Simulation summary

amorphous SiO2 with 4.1 Si-CH3 per nm², C atom (in a molecule with no bond to the surface; bonded to 2 H, O and C; one of 3 alike) of intact adsorbed (3-aminopropyl)triethoxysilane, coverage 0.69 per nm² by r2SCAN ΔSCF on r2SCAN+rVV10 geometries (remark: not checked against measurements; one small patch, and a learned potential made the glass) => core-level C 1s binding-energy shift (relative to C bonded to 2 H, O and C in gaseous APTES) -0.20 eV, initial-state part of the C 1s shift (relative to C bonded to 2 H, O and C in gaseous APTES) 0.34 eV, final-state (screening) part of the C 1s shift (relative to C bonded to 2 H, O and C in gaseous APTES) -0.54 eV